First-principles data

DFT-HSE06 predicts that interstitial Cu paired with Hf-site Al (Cu$_\text{i}$–Al$_\text{Hf}$) in monoclinic HfO$_{2}$ (charge +3, spin 1/2, about C1 symmetry, nucleus: Al with 6 O at 1.85 to 2.18 Å and 1 Cu at 2.53 Å, part of the defect, 2.96 Å from the atom with the most spin) (remark: the isotropic part lacks core polarization) has an a$_{iso}$(²⁷Al) of -0.95 MHz and an axial part b of the aluminum-27 hyperfine interaction (A∥ = A$_{iso}$ + 2b) of 0.55 MHz.
DFT-r2SCAN gives Zr-site Y paired with Zr-site Al (YZr–AlZr) in monoclinic ZrO$_{2}$ (charge -2, atom: Al with 6 O at 1.87 to 2.11 Å, part of the defect) a ground-state partial charge on aluminum from Bader analysis of 2.52 e.
DFT-PBEsol gives the band of the rock of CH3 bonded to C (the higher in wavenumber of 2 such; one mode per cell) at the reacting site after the step Pt(MeCp)Me3 → Pt(MeCp)Me2* + Me* on (2×2)-O/Ru(0001), 0.25 ML in hcp hollow sites (1.0 nm² supercell) (remark: not checked against measurements; the product may have lower forms) a surface-normal component of the infrared intensity per cell of 3.8 km/mol.
DFT-r2SCAN predicts that interstitial H in amorphous In2O3 (in cells of 150 atoms) (-1 charge, hydroxyl H on an O linked to In at 2.30, 2.35, 2.36 Å, next O at 2.27 Å from H) (remark: a learned potential made the glass; this method's wavenumbers just missed their lab check) has an O-H stretching frequency in the harmonic approximation of 3602 cm^-1, an O–H distance of 0.973 Å and a QTAIM charge of H of 0.58 e.